SiHCl2 adsorbed on Co/Si-terminated CoSi(100) precovered with 13.7 Si per nm², 1.17 nm² cell | optB88-vdW//rev-vdW-DF2 (remark: the same calculation in rev-vdW-DF2 missed its lab check on clean surfaces) | formation energy (against HCl(g), SiH4(g) and H2(g)) -2.63 eV | change in adsorption energy from the clean surface (positive if weaker) 0.36 eV
interstitial H near the interface of SiO$_{2}$ on Si$_{0.75}$Ge$_{0.25}$(110) strained to Si, z = 9.4 Å into Si$_{0.75}$Ge$_{0.25}$ from interface 2, at charge +1 1 Ge and 1 Si neighbours, at charge -1 1 Si neighbours | HSE06 hybrid DFT (remark: one site in one model; a metastable level; includes a wider rearrangement of the stack; its depth differs with its charge; this method missed its lab check; includes rebonding) | vertical level above valence band of Si0.75Ge0.25 (charge -1 to 0) 0.01 eV | relaxation energy after the vertical transition (charge -1 to 0) 0.30 eV | mass-weighted displacement ΔQ between the charge states (0/-1) 23.9 amu^½ Å
tetragonal GaAlSb$_{2}$ [P-4m2], tungsten substituting for gallium (W$_\text{Ga}$), chemically ordered alloy | HSE06 hybrid DFT | distance from the W atom to its nearest neighbour, Sb (charge +1) 2.66 Å | displacement of the W atom from the lattice site (charge +1) 0.04 Å | distance from the W atom to its nearest neighbour, Sb (charge 0) 2.64 Å | displacement of the W atom from the lattice site (charge 0) 0.01 Å | distance from the W atom to its nearest neighbour, Sb (charge -1) 2.70 Å | displacement of the W atom from the lattice site (charge -1) 0.07 Å
α-Al2O3 [R-3c], Si on Al's site next to interstitial H, net spin 1 μB at charge +1 and 0 μB at charge 0, in a metastable form at charge +1 | HISS + one-dimensional multiphonon theory with HSE06 coupling (remark: one charge is never the lowest (negative U); other routes probably dominate; such values missed their lab check badly, and real capture can be far faster) | direct multiphonon capture cross-section at 300 K (electron capture at charge +1) 1.4e-15 cm²
glassy In$_{2}$O$_{3}$, O atom (bonded to 4 In; 3.44 Å from the defect) at an O vacancy holding two H (charge +2; as one H on metal and a hydroxyl; the missing O was bonded to 4 In; nearest metals In at 2.1 Å, In at 2.1 Å, In at 2.4 Å, In at 2.6 Å and In at 3.5 Å) | r2SCAN meta-GGA (remark: such values missed their lab check; a learned potential made the glass) | quadrupole coupling C_Q of ¹⁷O 1.26 MHz | field-gradient asymmetry η 0.68
gallium zinc oxide (amorphous, 1 Ga per 2 Zn), Zn atom (neighbours O at 1.89, 1.98 and 1.99 Å; nearest metal Zn at 2.72 Å; 2.09 Å from the defect) at an O vacancy (charge +2; the missing O was bonded to 1 Ga and 3 Zn; nearest metals Zn at 2.1 Å, Ga at 2.3 Å, Zn at 2.5 Å, Zn at 2.7 Å and Zn at 2.9 Å) | LAK on r²SCAN geometries (remark: such values missed their lab check; a learned potential made the glass; includes a lasting rearrangement of the glass) | quadrupole coupling C_Q of ⁶⁷Zn 39.8 MHz | field-gradient asymmetry η 0.58
cubic aluminum arsenide (AlAs) [F-43m], substitutional Mn on the Al site at the As-core undissociated 60° dislocation, Burgers vector 1/2⟨110⟩, line along ⟨110⟩, glide plane (111), core structure: glide set, with a 5/7 ring and a single period, one defect per 16.1 Å of line | HSE06 on r²SCAN geometries (remark: the same calculation in r2SCAN missed its lab check in Si) | binding energy to the dislocation (positive if they attract, charge 0) 0.95 eV
bare CoSi2(111), ending in a Si-Co-Si trilayer, ordered monolayer of the amine C6H7N (R-NH2 → RNH2*, R = phenyl), surface density 3.28 molecules per nm², 2 in each cell | r²SCAN+rVV10 on rev-vdW-DF2 geometries (remark: not checked against measurements; not every molecule is bonded to the surface) | reaction energy per molecule (from the uncoated surface and the gas, negative if favourable) -1.08 eV
amorphous 5:1:6 indium-gallium-zinc oxide, O atom (bonded to 2 In and 2 Zn at 1.99 to 2.20 Å), quenched structure 7, no defects | LAK on r²SCAN geometries (remark: such values missed their lab check; a learned potential made the glass) | quadrupole coupling C_Q of ¹⁷O 2.06 MHz
gallium zinc oxide (amorphous, 5 Ga per 1 Zn), Ga atom (bonded to 4 O at 1.83 to 1.87 Å) (the 2nd highest in coupling of 3 such), quenched structure 7, no defects | r²SCAN with semicore states (remark: such values missed their lab check; a learned potential made the glass) | quadrupole coupling C_Q of ⁷¹Ga -9.5 MHz
thermal ALD of TiSi2 on Si-terminated C49-TiSi2(021) (axes a < c < b) from Ti(CH3)2Cp2, then SiH3Cl, doses: 10 Pa for 2 s then 100 Pa for 10 s, with 5 s purges | a mean-field microkinetic model on RPBE//rev-vdW-DF2 (worse than guessing on published processes) (remark: this model missed its lab check; the model has no sink for the precursor's carbon, so any that stays limits growth; saturation is unsure, as dense layers rebuild the surface; no growth of TiSi2; that may be false, as this functional puts deposition too far uphill) | net Si growth per cycle (400 °C) 0.013 atoms/nm² | net Ti growth per cycle (400 °C) 0.00 atoms/nm²
amorphous HfO2 with 6.7 OH per nm², reaction O-Hf(C5H5)(NMe2)2* + H2O → O-Hf(C5H5)(NMe2)(OH)* + HNMe2 (co-reactant's ligand exchange; following O-H* + HfCp(NMe2)3 → O-Hf(C5H5)(NMe2)2* + HNMe2; the grafted Hf is bonded to one O and one OH of the surface), 1.19 nm² cell | HSE06-D3(BJ)//r²SCAN+rVV10 (remark: not checked against measurements; one patch of a glass that a learned potential made) | adsorption energy before reaction (negative if bound) -0.81 eV | reaction energy (from the separated reactants to the separated products) -0.86 eV | reaction energy (from the separated reactants to the adsorbed products, before desorption) -1.56 eV | desorption energy of the gaseous product 0.70 eV
cristobalite-like GeSe2 [I-42d], interstitial Ag | r²SCAN+rVV10 with HSE06 band edges (remark: a lower state may be missing; less sure for a partly filled d or f shell) | transition level above valence band (+1/-1) 1.80 eV | transition level below conduction band (+1/-1) 0.58 eV
indium gallium oxide (amorphous, 1 In per 1 Ga), O atom (bonded to 1 In and 2 Ga; 2.75 Å from the defect) at an O vacancy with one H 2.5 Å away (charge -1; as H on metal; the missing O was bonded to 3 In; the metals nearest to the vacant site are In at 1.6 Å, In at 1.9 Å, In at 2.2 Å, Ga at 3.2 Å and In at 3.5 Å) | r2SCAN meta-GGA (remark: not checked against measurements; a learned potential made the glass; metals trap two of the electrons, and in HSE06 such forms are almost never as stable as charge +1; without the cell's charged background, about 0.2 eV higher per unit of positive charge; with the core hole its sign may differ) | initial-state O 1s binding-energy shift (relative to its element's mean in the defect-free film) 0.30 eV | initial-state O 1s binding-energy shift (relative to the same atom without the defect) -0.04 eV
gas-phase oxidative addition Ru(C2H5)Cp(CO) + PH3 → RuH(C2H5)(PH2)Cp(CO) | ωB97X-D3(BJ) | Hirshfeld charge on the Ru in the first reactant 0.29 e | P-H distance (reacting bond in the second reactant) 1.42 Å | P-H Mayer bond order (reacting bond in the second reactant) 0.98 | Hirshfeld charge on the P in the second reactant 0.02 e
monoclinic YAl$_{3}$N$_{4}$ [Cm], ruthenium in an interstitial position (Ru$_\text{i}$), ordered alloy, under the most favorable growth conditions for the defect, Δμ_Ru = 0 eV relative to the elemental phase | r²SCAN with HSE06 band edges (remark: a lower state may be missing; the guest may have taken a host atom's site; not checked against measurements) | formation energy with Fermi level at valence band top (charge +1) 1.43 eV
electron-impact dissociative attachment of OsOCl$_{4}$ gas forming OsOCl$_{3}$ and Cl⁻ | CCSD(T)//ωB97X-D3(BJ) (remark: not checked against measurements; some of this molecule's thresholds have a large triples correction) | thermochemical threshold energy at 0 K -1.15 eV
α-AlF3(01-12) at its sixfold site, reaction Al(en)* + 3 F* → Al vacancy + AlF3(en)(g) (en = ethylenediamine) at a top Al atom (originally bonded to 6 F), 1.92 nm² cell | ωB97M-V//r²SCAN+rVV10 (remark: not checked against measurements) | desorption energy of the etch product 7.33 eV
amorphous indium-tin-zinc oxide with a cation ratio of In:Sn:Zn = 1:1:1 | r2SCAN meta-GGA (remark: a learned potential made the glass) | mean In-O bond length 2.192 Å | mean Sn-O bond length 2.079 Å | mean Zn-O bond length 2.036 Å
NiPr$_{2}$⁻ + SeH fragmentation channel in DEA to gaseous SeH(NiPr$_{2}$) | PBE0-D3(BJ)//ωB97X-D3(BJ) (remark: not checked against measurements) | thermochemical threshold energy at 0 K 1.25 eV
tetragonal STO [I4/mcm], copper substituting for titanium (Cu$_\text{Ti}$), μ$_{tot}$(q = +1) = 0 μB, μ$_{tot}$(q = 0) = 1 μB | r2SCAN meta-GGA (remark: depends on the cell's size; the host itself traps this carrier about as well; may include a distortion of the host itself; this method missed its lab check) | transition level above valence band (+1/0) 0.55 eV | transition level below conduction band (+1/0) 1.75 eV
hydroxylated MgO(111) surface (13.1 bridging OH per nm²) after substitution of 9.8 OH per nm² with Cl, reaction OH(surface) + HCl(g) → Cl(surface) + H2O(g), 0.92 nm² surface cell | rev-vdW-DF2//r²SCAN+rVV10 (remark: not checked against measurements; a rebuilt layer, which a real surface needn't reach) | mean reaction energy (from zero up to this coverage) 0.27 eV | mean reaction energy (from 6.6 per nm² up to this coverage) 0.43 eV
reaction Ni(CH$_{2}$CHCH$_{2}$)$_{2}$* → Ni(CH$_{2}$CHCH$_{2}$)(CH$_{2}$CCH$_{2}$)* + H* on Ni-terminated δ-Ni$_{2}$Si(100) (axes b < a < c) precovered with 13.4 Si per nm², surface cell area 1.05 nm² | RPBE//rev-vdW-DF2 (remark: the surface itself rearranges; the barrier may be far too high, as the path may not begin at the reactant's lowest pose; DFT didn't follow the whole path) | activation barrier from the adsorbed reactant 2.07 eV
gas-phase HfH$_{2}$F$_{2}$ + SiH$_{4}$ ligand-exchange product complex before dissociation into HfH$_{3}$F and SiH$_{3}$F, calculated as a singlet | ωB97M-V//ωB97X-D3(BJ) (remark: not checked against measurements) | enthalpy at 298 K relative to the separated reactants 72.5 kJ/mol